First-principles data

1. C11H14N2O7S in P21: HSE calculated least direct gap 4.91 eV, calculated band gap with spin-orbit coupling 4.89 eV
2. monoclinic Mg4Ag2Ga3 in C2/m, no. 12: r²SCAN width of hyperbolic range 0.00 eV, mean interband ε2 from 800 to 2500 nm 65